Computed values

Nb2O8TiW in No. 8 by r²SCAN → shortest distance from Ti to its first shell of neighbours 1.831 Å, longest distance from Ti to its first shell of neighbours 2.274 Å
GeSi3Ti2V2 in No. 6 by r²SCAN → shortest distance from Ti to its first shell of neighbours 2.495 Å, longest distance from Ti to its first shell of neighbours 2.804 Å
Al3MoTi4 in No. 8 by r²SCAN → shortest distance from Ti to its first shell of neighbours 2.727 Å, longest distance from Ti to its first shell of neighbours 2.982 Å
Si4Ti3Zr in No. 6 by r²SCAN → shortest distance from Ti to its first shell of neighbours 2.567 Å, longest distance from Ti to its first shell of neighbours 2.850 Å
CMo5N7Ti3 in No. 8 by GGA-PBE → shortest distance from Ti to its first shell of neighbours 2.126 Å, longest distance from Ti to its first shell of neighbours 2.187 Å
HfNiSi4Ti2 in No. 6 by GGA-PBEsol → shortest distance from Ti to its first shell of neighbours 2.585 Å, longest distance from Ti to its first shell of neighbours 2.785 Å
NbTi3Si3Ge in Pm by GGA-PBEsol → shortest distance from Ti to its first shell of neighbours 2.520 Å, longest distance from Ti to its first shell of neighbours 3.035 Å
TiSi2O6 in C2 by GGA-PBEsol → shortest distance from Ti to its first shell of neighbours 1.805 Å, longest distance from Ti to its first shell of neighbours 1.809 Å
BaO6SrTi2 in No. 8 by GGA-PBEsol → shortest distance from Ti to its first shell of neighbours 1.866 Å, longest distance from Ti to its first shell of neighbours 2.112 Å
N3TaTiW in No. 6 by r²SCAN → shortest distance from Ti to its first shell of neighbours 2.157 Å, longest distance from Ti to its first shell of neighbours 2.212 Å